First-principles data

a pristine Si–O bond near the a-SiO2/a-InGaZnO4 interface (structural model 2) (2.1 Å into the amorphous SiO2 from interface 1, total charge 0, reaction: Si-O + NH3 → Si-NH2 + H-O) was studied in r2SCAN+rVV10 + transition-state theory with a kT/h prefactor (remark: one path at one site in one model; may include a change elsewhere in the stack; not checked against measurements), where its log₁₀ of the forward reaction rate (s⁻¹) including zero-point energy at 125 °C equals -10.5, its log₁₀ of the forward reaction rate (s⁻¹) including zero-point energy at 400 °C equals -0.7, its common logarithm of the zero-point-corrected back-reaction rate in s⁻¹ at 125 °C equals -2.8 and its common logarithm of the zero-point-corrected back-reaction rate in s⁻¹ at 400 °C equals 3.9. Within HSE06 + transition-state theory with a kT/h prefactor, oxygen vacancy (V_O) close to the interface between amorphous HfO2 and amorphous InGa3Zn2O8 (0.2 Å into the amorphous HfO2 from interface 1, total charge +1, reaction: H in the O vacancy → the vacancy + H on a nearby anion) (remark: one path at one site in one model; not checked against measurements) is found to have a log₁₀ of the forward reaction rate (s⁻¹) including zero-point energy at 125 °C of 0.7, a log₁₀ of the forward reaction rate (s⁻¹) including zero-point energy at 400 °C of 5.9, a common logarithm of the zero-point-corrected back-reaction rate in s⁻¹ at 125 °C of 6.8 and a common logarithm of the zero-point-corrected back-reaction rate in s⁻¹ at 400 °C of 9.5. a near-interface Si dangling bond with three Si neighbours in HfO2/SiO2/Si(001) (0.6 Å into the Si from interface 4, the lower (001) face of Si against SiO2, total charge 0, reaction: Si• + HF → Si-F + H) was studied in r2SCAN + transition-state theory with a kT/h prefactor (remark: one path at one site in one model; the released atom ends up bonded, not free; the reactants have a lower arrangement; not checked against measurements), where its log₁₀ of the forward reaction rate (s⁻¹) including zero-point energy at 125 °C equals -1.5 and its log₁₀ of the forward reaction rate (s⁻¹) including zero-point energy at 400 °C equals 4.6. Within r2SCAN + transition-state theory with a kT/h prefactor, an O vacancy near the interface of amorphous Al2O3 on bixbyite In2O3(001) (2.5 Å into the bixbyite In2O3 from interface 2, total charge 0, reaction: the O vacancy + H2 → 2 H on its cations) (remark: one path at one site in one model; not checked against measurements) is found to have a log₁₀ of the forward reaction rate (s⁻¹) including zero-point energy at 125 °C of 10.5, a log₁₀ of the forward reaction rate (s⁻¹) including zero-point energy at 400 °C of 11.7, a common logarithm of the zero-point-corrected back-reaction rate in s⁻¹ at 125 °C of -2.3 and a common logarithm of the zero-point-corrected back-reaction rate in s⁻¹ at 400 °C of 4.1. Within HISS + transition-state theory with a kT/h prefactor, a Si dangling bond with two C back-bonds and one N back-bond near the nitridated SiO2/4H-SiC(11-20) interface (0.6 Å into the 4H-SiC from interface 1, total charge 0, reaction: Si-H → bare Si + H in a nearby bond) (remark: one path at one site in one model; the bonds that change differ from those named; the same calculation in HSE06 missed its lab check) is found to have a log₁₀ of the forward reaction rate (s⁻¹) including zero-point energy at 125 °C of -30.7, a log₁₀ of the forward reaction rate (s⁻¹) including zero-point energy at 400 °C of -12.6, a common logarithm of the zero-point-corrected back-reaction rate in s⁻¹ at 125 °C of 5.3 and a common logarithm of the zero-point-corrected back-reaction rate in s⁻¹ at 400 °C of 8.6. A Si dangling bond (backed by two Si and one Ge, a model of the Pb1 centre) near the interface of SiO2 layer on Si0.75Ge0.25(001) strained to match silicon in-plane (1.0 Å into the Si0.75Ge0.25 from interface 1, total charge 0, reaction: Si-H + H′2 → Si-H′ + HH′) was studied in r2SCAN + transition-state theory with a kT/h prefactor (remark: one path at one site in one model; the same calculation in HSE06 missed its lab check), where its log₁₀ of the forward reaction rate (s⁻¹) including zero-point energy at 125 °C equals -18.9, its log₁₀ of the forward reaction rate (s⁻¹) including zero-point energy at 400 °C equals -5.7, its common logarithm of the zero-point-corrected back-reaction rate in s⁻¹ at 125 °C equals -21.3 and its common logarithm of the zero-point-corrected back-reaction rate in s⁻¹ at 400 °C equals -7.1. Within HISS + transition-state theory with a kT/h prefactor, a single O vacancy in the near-interface region of an amorphous Al2O3/(-201)-oriented β-Ga2O3 structure (1.1 Å into the amorphous Al2O3 from interface 1, total charge +1, reaction: H in the O vacancy → the vacancy + H on a nearby anion) (remark: one path at one site in one model; not checked against measurements) is found to have a log₁₀ of the forward reaction rate (s⁻¹) including zero-point energy at 125 °C of -16.4 and a log₁₀ of the forward reaction rate (s⁻¹) including zero-point energy at 400 °C of -4.2. A Si dangling bond (backed by three Si, a model of the Pb1 centre) near the interface of Si(001)/SiO2 system (0.6 Å into the Si from interface 2, total charge 0, reaction: Si-H + HCl → Si-Cl + H2) was studied in HSE06 + transition-state theory with a kT/h prefactor (remark: one path at one site in one model; not checked against measurements), where its log₁₀ of the forward reaction rate (s⁻¹) including zero-point energy at 125 °C equals 0.0, its log₁₀ of the forward reaction rate (s⁻¹) including zero-point energy at 400 °C equals 5.5, its common logarithm of the zero-point-corrected back-reaction rate in s⁻¹ at 125 °C equals -8.5 and its common logarithm of the zero-point-corrected back-reaction rate in s⁻¹ at 400 °C equals 0.5. oxygen vacancy (V_O) close to the interface between amorphous HfO2 and amorphous InGaZn4O7 (2.9 Å into the amorphous InGaZn4O7 from interface 2, total charge +1, reaction: H in the O vacancy → the vacancy + H on a nearby anion) was studied in r2SCAN + transition-state theory with a kT/h prefactor (remark: one path at one site in one model; an end point may not be fully relaxed; may include a change elsewhere in the stack; more than one step, with one saddle converged; not checked against measurements), where its log₁₀ of the forward reaction rate (s⁻¹) including zero-point energy at 125 °C equals 2.0, its log₁₀ of the forward reaction rate (s⁻¹) including zero-point energy at 400 °C equals 6.7, its common logarithm of the zero-point-corrected back-reaction rate in s⁻¹ at 125 °C equals 6.9 and its common logarithm of the zero-point-corrected back-reaction rate in s⁻¹ at 400 °C equals 9.6. Within HSE06 + transition-state theory with a kT/h prefactor, oxygen vacancy (V_O) close to the interface between amorphous Al2O3 and amorphous InGaZn4O7 (2.2 Å into the amorphous InGaZn4O7 from interface 1, total charge +1, reaction: H in the O vacancy → the vacancy + H on a nearby anion) (remark: one path at one site in one model; not checked against measurements) is found to have a log₁₀ of the forward reaction rate (s⁻¹) including zero-point energy at 125 °C of -6.4, a log₁₀ of the forward reaction rate (s⁻¹) including zero-point energy at 400 °C of 1.7, a common logarithm of the zero-point-corrected back-reaction rate in s⁻¹ at 125 °C of -5.0 and a common logarithm of the zero-point-corrected back-reaction rate in s⁻¹ at 400 °C of 2.5. A Si dangling bond (backed by three Si, a centre of the Pb family) near the interface of Si2N2O on Si(001) (0.8 Å into the Si from interface 1, total charge +1, reaction: Si-H + H on an anion → bare Si + H2) was studied in HSE06 + transition-state theory with a kT/h prefactor (remark: one path at one site in one model; the H2 is bound to the site; this method missed its lab check), where its log₁₀ of the forward reaction rate (s⁻¹) including zero-point energy at 125 °C equals 7.6, its log₁₀ of the forward reaction rate (s⁻¹) including zero-point energy at 400 °C equals 10.0, its common logarithm of the zero-point-corrected back-reaction rate in s⁻¹ at 125 °C equals 8.1 and its common logarithm of the zero-point-corrected back-reaction rate in s⁻¹ at 400 °C equals 10.3. an interfacial Si dangling bond with two Si and one Ge neighbours at HfO2/SiO2 on Si0.75Ge0.25(001) coherently strained to Si (0.4 Å into the Si0.75Ge0.25 from interface 1, the upper (001) face of Si0.75Ge0.25 against SiO2, total charge +1, reaction: Si-H + H on an anion → bare Si + H2) was studied in HISS + transition-state theory with a kT/h prefactor (remark: one path at one site in one model; the reactants have a lower arrangement; the same calculation in HSE06 missed its lab check), where its log₁₀ of the forward reaction rate (s⁻¹) including zero-point energy at 125 °C equals -1.1 and its log₁₀ of the forward reaction rate (s⁻¹) including zero-point energy at 400 °C equals 4.8. oxygen vacancy (V_O) close to the interface between amorphous Al2O3 and amorphous InGaZnO4 (0.4 Å into the amorphous Al2O3 from interface 2, total charge +1, reaction: H in the O vacancy → the vacancy + H on a nearby anion) was studied in r2SCAN + transition-state theory with a kT/h prefactor (remark: one path at one site in one model; not checked against measurements), where its log₁₀ of the forward reaction rate (s⁻¹) including zero-point energy at 125 °C equals -6.1 and its log₁₀ of the forward reaction rate (s⁻¹) including zero-point energy at 400 °C equals 1.9. Within r2SCAN+rVV10 + transition-state theory with a kT/h prefactor, a Si dangling bond (backed by two N and one O) near the interface of Si4O5N2 on Si(001) (1.9 Å into the amorphous Si4O5N2 from interface 1, total charge 0, reaction: Si-H + HF → Si-F + H2) (remark: one path at one site in one model; not checked against measurements) is found to have a log₁₀ of the forward reaction rate (s⁻¹) including zero-point energy at 125 °C of -6.0, a log₁₀ of the forward reaction rate (s⁻¹) including zero-point energy at 400 °C of 2.0, a common logarithm of the zero-point-corrected back-reaction rate in s⁻¹ at 125 °C of -22.1 and a common logarithm of the zero-point-corrected back-reaction rate in s⁻¹ at 400 °C of -7.6. Within HSE06 + transition-state theory with a kT/h prefactor, oxygen vacancy (V_O) close to the interface between amorphous HfO2 and amorphous In2O3 (1.3 Å into the amorphous In2O3 from interface 1, total charge +1, reaction: H in the O vacancy → the vacancy + H on a nearby anion) (remark: one path at one site in one model; may include a change elsewhere in the stack; not checked against measurements) is found to have a log₁₀ of the forward reaction rate (s⁻¹) including zero-point energy at 125 °C of -4.9 and a log₁₀ of the forward reaction rate (s⁻¹) including zero-point energy at 400 °C of 2.6.